Calculated properties

Nb6GeSb (space group Pm-3) (1 + 1 superlattice) was studied in vdW-DF-cx, where its calculated bandgap equals 0.00 eV.

Within r²SCAN+rVV10, Ca4CdSnPb (space group R3m) (1 + 1 superlattice) is found to have a calculated bandgap of 0.00 eV.

MnP-type PdGe was studied in r2SCAN, where its calculated bandgap equals 0.00 eV.

hexagonal ScNbC2 (space group No. 194) was studied in PBEsol+DMFT, where its calculated bandgap equals 0.00 eV.

Within PBEsol, tetragonal CoNi (space group No. 129) is found to have a calculated bandgap of 0.00 eV.

orthorhombic CsRb3Pt2Bi2Sb2 (space group No. 38) (1/1 superlattice) was studied in PBE0, where its calculated bandgap equals 1.66 eV.

triclinic Ca2LaScCu2Se6 (space group No. 2) (2/2 superlattice) was studied in HSE06, where its calculated bandgap equals 1.47 eV.